Calculated properties

| compound | space group | method | remark | formation energy [eV/atom] |
|---|---|---|---|---|
| zinc-blende GeC | F4̄3m | r²SCAN+rVV10 | - | 0.30 |
| magnesium vanadium germanide MgV₆Ge₆ | P6/mmm | PBE | - | -0.25 |
| PbGe15 | P3m1 | PET-OMat-S (machine-learned potential) | - | 0.06 |
| Ta2NbN3 | Pmc21 | LDA | doubtful: it includes the strain energy of another functional's geometry | -1.77 |
| cadmium zinc oxide CdZnO₂ | P3m1 | r²SCAN | - | -1.35 |
| rubidium potassium manganese oxide RbK₂MnO₃ | C2/m | PBE+U | - | -1.67 |
| lithium copper nitride Li₂CuN | P3m1 | r²SCAN | doubtful: it includes the strain energy of another functional's geometry | -0.24 |
| Au₂Nb₃S₆Te | P6̄2m | PET-OMAD-S (machine-learned potential) | - | -0.86 |
| barium strontium cobalt oxide BaSr₂Co₂O₆ | I4/mmm | PBE+U | - | -2.30 |
| HfZr₂SiO₈ | P2/m | SevenNet-l3i5 (machine-learned potential) | - | -3.08 |
| Ga₆PAs₂Sb₃ | Pm | vdW-DF-cx | doubtful: it includes the strain energy of another functional's geometry | -0.20 |
| potassium rhenium sulfide KRe₂S₆ | Fd3̄m | PBE | - | -0.19 |
| gallium aluminum oxide GaAlO₃ | I4/mcm | PBEsol | - | -2.12 |
| NbAg intermetallic | R3̄m | r²SCAN+rVV10 | - | 0.32 |
| GdInOSe₂ | P4/nmm | PBE+U | - | -2.06 |
| AgCo | P-6m2 | MACE-MPA-0 (machine-learned potential) | - | 0.45 |